First-principles data

With HSE06, we obtain for As_O in wurtzite ZnO [P6_3mc, hexagonal] (lowest-energy structure taken separately for each charge) (remark: not checked against measurements) a relaxation volume (charge 0) of 16.6 Å³, a slope of the formation energy with tensile biaxial strain in the (001) plane (charge 0) of -126 meV/%, a slope of the formation energy with tensile strain under uniaxial stress along [100] (charge 0, minimum over orientations) of -59 meV/% and a slope of the formation energy with tensile strain under uniaxial stress along [100] (charge 0, maximum over orientations) of -24 meV/%.
Calculations on Cl on O's site next to N on O's site in beta-Ga2O3 [C2/m] (in its lowest form at each charge) with r2SCAN (remark: the pair may not be bound; not checked against measurements) yield a relaxation volume (charge +2, Fermi level at the valence band top) of 14.5 Å³, a relaxation volume (charge +2, Fermi level at the conduction band bottom) of 28.9 Å³, a slope of the formation energy with tensile biaxial strain in the (001) plane (charge +2, Fermi level at the valence band top) of -294 meV/% and a slope of the formation energy with tensile strain under uniaxial stress along [100] (charge +2, Fermi level at the valence band top) of -102 meV/%.